Calculated properties

DFT-HSE06 predicts that a platinum substitutional in silicon (charge +1, spin 1/2, about C3v symmetry, nucleus: Si with 4 Si at 2.35 to 2.37 Å, 6.04 Å from the atom with the most spin, mean of 3 alike) (remark: the isotropic part lacks core polarization) has an A_iso(²⁹Si) of -22.6 MHz and an anisotropic part b of the silicon-29 hyperfine interaction (where A∥ = a + 2b) of -5.24 MHz.

PBEsol on HSE06 geometries predicts that the complex formed by substitutional oxygen on the carbon site and a silicon-site vacancy in 3C-silicon carbide in F-43m, #216 (3C polytype, charge +1, spin 3/2, about C3v symmetry, nucleus: Si with 4 C at 1.84 to 1.89 Å, 1.84 Å from the atom with the most spin, mean of 6 alike) (remark: a state with opposed spins is lower; not HSE06's ground state; the isotropic part lacks core polarization) has an A_iso(²⁹Si) of 8.31 MHz and an anisotropic part b of the silicon-29 hyperfine interaction (where A∥ = a + 2b) of 0.10 MHz.